Task: estimate the r2SCAN result for chlorine interstitial defect in amorphous In-Ga-Zn oxide of metal composition In:Ga:Zn = 1:3:2 (position occupied in the -1 charge state by chloride, with bond distances of 2.40 Å (Ga–Cl) and 2.68 Å (Zn–Cl), εF at the CBM, Cl chemical potential taken from ½Cl2) (remark: a learned potential made the glass; not checked against measurements; one site in one model).
Answer: defect formation energy, q = -1 -1.12 eV

Q: What does HSE06-D3(BJ)//r2SCAN+rVV10 give for the reaction NH2* → NH* + H* (decomposition of an adsorbed fragment; the group's H moves to a surface C atom that is bonded to its site) at two bonded surface atoms (Si-NH2 and bare C) on otherwise H-terminated 4H-SiC(11-20) (1.07 nm² surface cell) (remark: not checked against measurements)?
A: The ΔE_rxn is 0.41 eV.

Task: estimate the r2SCAN + T-matrix and Boltzmann transport result for substitutional hydrogen on the oxygen site (H_O) in wurtzite BeO [P63mc] (orientationally averaged, 1×10²⁰ cm⁻³ defects in the -1 charge state, H displaced on relaxation into an interstitial–vacancy-like pair, without phonon–carrier scattering) (remark: this method missed its lab check on dopants that give free carriers; the defect's scattering is probably a little low).
Answer: relative decrease in lattice thermal conductivity κL at 300 K 57 % and excess thermal resistivity at 300 K 3.7 m K/kW

Q: What does DD-r2SCAN + one-dimensional multiphonon theory with HSE06 coupling give for the fluorine-hydrogen pair (F_i–H_i) in α-quartz SiO2 [P3221] (total magnetic moment 1 μB for q = -1 and 0 μB for q = -2) (remark: one charge is never the lowest (negative U); the pair isn't bound at some charges; the repulsion is overstated; such values missed their lab check badly, and real capture can be far faster)?
A: The direct multiphonon electron capture cross-section at 300 K, charge state -1 is 7.7e-19 cm².

Q: What does B2GP-PLYP-D3(BJ)//ωB97X-D3(BJ) give for the gas-phase ion-pair formation e⁻ + MoO2Et → MoO2⁻ + C2H5⁺ + e⁻ (remark: not checked against measurements)?
A: The Eth (thermochemical, 0 K) is 9.35 eV.

Task: estimate the r2SCAN result for a Zn atom (bonded to 4 O; 3.31 Å from the defect) at an O vacancy holding one H (charge -1; as H on metal; the missing O was bonded to 1 Ga and 2 Zn; nearest metals Zn at 1.6 Å, Zn at 1.7 Å, Zn at 2.1 Å, Zn at 2.2 Å and Zn at 3.3 Å) in amorphous In-Ga-Zn-O (In:Ga:Zn = 1:1:4) (remark: such values missed their lab check; a learned potential made the glass; it may ionize in a larger cell; metals trap two of the electrons, and in HSE06 such forms are almost never as stable as charge +1; includes a lasting rearrangement of the glass).
Answer: ⁶⁷Zn quadrupolar coupling constant C_Q 20.9 MHz and EFG tensor asymmetry 0.65

Task: estimate the r2SCAN with semicore states result for an O atom (bonded to 3 In and 1 Zn at 1.94 to 2.28 Å) in amorphous In-Ga-Zn-O (In:Ga:Zn = 4:2:3) (pristine, quenched model 2) (remark: such values missed their lab check; a learned potential made the glass).
Answer: ¹⁷O quadrupole coupling constant (C_Q) -1.94 MHz

Q: What does ωB97M-V//r2SCAN+rVV10 give for the reaction O-H* + Mo(NtBu)2(NMe2)2 → O-Mo(NtBu)2(NMe2)* + HNMe2 (Mo(NtBu)2(NMe2)2 = bis(tert-butylimido)bis(dimethylamido)molybdenum) at a full inhibitor layer of butylphosphonic acid (bound by BuPO3H2 + OH* → PC4H10O3* + H2O; 5.4 per nm²) on amorphous Al2O3 with 7.2 OH per nm² (1.11 nm² cell) (remark: not checked against measurements; crowded by its periodic images; from a constrained structure, not a true saddle; one patch of a glass that a learned potential made; the reference layer relaxed to a lower form; the slab has a lower form)?
A: The barrier height measured from the adsorbed state is 17.66 eV.

Task: estimate the LC-ωPBE-D3(BJ)/SMD//B3LYP-D4 with no outer waters and a literature proton hydration energy result for the aqueous half-reaction [VOCl(OH)(H2O)3]⁺ + e⁻ ⇌ [VOCl(OH)(H2O)2] + H2O (remark: the same calculation in ωB97M-V/SMD missed its lab check; the method's mean absolute error on like measurements is 0.44 V).
Answer: E° vs SHE 1.54 V

Q: What does rev-vdW-DF2 give for MoF6 on unpassivated, bare Cu(111) (associative (non-dissociative) adsorption at 1.14 nm⁻²) (remark: the same calculation in r2SCAN+rVV10 missed its lab check)?
A: The energy of adsorption, negative when adsorption is favorable is -0.93 eV.

Q: What does transition-state theory with Eckart tunneling on PBE0-D3(BJ)//ωB97X-D3(BJ) give for the gas-phase oxidative addition RhCl(PF3)2 + H2O → RhH(OH)Cl(PF3)2 (remark: the same calculation in ωB97M-V missed its lab check on rates; may be far slower at low pressure)?
A: The log10(k∞/cm³ molecule⁻¹ s⁻¹) at 100 °C is -23.2, the log10(k∞/cm³ molecule⁻¹ s⁻¹) at 200 °C is -21.2, the log10(k∞/cm³ molecule⁻¹ s⁻¹) at 300 °C is -19.9 and the log10(k∞/cm³ molecule⁻¹ s⁻¹) at 400 °C is -18.9.

Q: What does ωB97M(2)//PBE0-D3(BJ) give for the gas-phase reaction InMe2(O2CH) → InHMe2 + CO2 (remark: not checked against measurements)?
A: The ΔH‡ (298 K), one step is 153.2 kJ mol⁻¹.